Simulation summary

Compound  Symmetry  System  Method  Remark  Result
the reaction Ru(chd)(CO)3(g) → Ru(s) + chd(g) + 3 CO(g)  -  chd: 1,3-cyclohexadiene  RPBE//rev-vdW-DF2  this method missed its lab check, putting depositions too far uphill  electronic energy change of the reaction, ΔE 2.43 eV; Gibbs free energy change at 200 °C for gaseous reactants and products each at 1 bar 0.12 eV; Gibbs free energy change at 300 °C for gaseous reactants and products each at 1 bar -0.32 eV; Gibbs free energy change at 400 °C for gaseous reactants and products each at 1 bar -0.75 eV
orthorhombic HZO  #65  fluorine interstitial defect  DD-RSH-CAM  -  nearest-neighbour F–Hf distance, charge state -1 2.14 Å
H interstitial defect in a low-density amorphous InGaZnO<sub>4</sub> network (5.24 g cm⁻³)  -  hydroxyl O bridging Ga at 1.94 Å, Zn at 2.11 Å and In at 2.24 Å, 2.39 Å between H and the next-closest O, defect in the +1 state  r2SCAN meta-GGA  a learned potential made the glass; this method's wavenumbers just missed their lab check  ν_O-H (harmonic) 3638 1/cm; O–H bond distance 0.974 Å; Bader net charge on hydrogen 0.62 e
a 4-atom Ru cluster on Ir(111)  -  unreacted with the surface  DFT (PBEsol)  the same calculation in r2SCAN+rVV10 missed its lab check  energy of the heaped or upright form less the flat-lying form 1.15 eV
iPr-dad adsorbed on Ni-terminated δ-Ni2Si(100) (axes b < a < c)  -  iPr-dad: 1,4-diisopropyl-1,4-diazabutadiene  optB88-vdW//rev-vdW-DF2  the same calculation in rev-vdW-DF2 missed its lab check  adsorption energy, with more negative values meaning stronger binding -2.63 eV; formation energy w.r.t. CH<sub>4</sub>(g) + NH<sub>3</sub>(g) + H<sub>2</sub>(g) 5.55 eV
MgCp2 adsorbed on bare monoclinic ZrO2(-111)  -  coverage 0.75 per nm², intact  ωB97M-V//r2SCAN+rVV10  not checked against measurements; partly dissociated, with a bond stretched by over 18%  E<sub>ad</sub> (negative values indicate attraction to the surface) -2.19 eV
wurtzite AlN co-doped with Zn (8.33% of cation sites) and Si (8.33% of cation sites)  -  (0001) film, -3% biaxial strain, one Al<sub>40</sub>Zn<sub>4</sub>Si<sub>4</sub>N<sub>48</sub> SQS  DFT (PBEsol)  not checked against measurements  a-axis lattice parameter 3.016 Å; cell parameter c 5.083 Å
Br-substituted TaSi<sub>2</sub>(10-12) (Si-terminated, one Si → Br, site depth 0.4 Å)  -  off-site relaxation of Br  BEEF-vdW on rescaled rev-vdW-DF2 geometries  the same calculation in rev-vdW-DF2 missed its lab check on pure metals  formation energy of substitutional Br on the Si site relative to HBr(g) − 1/2 H<sub>2</sub>(g) and Si(s) -1.06 eV; ΔE<sub>seg</sub> (this site minus the equivalent site at 4.2 Å depth) -4.83 eV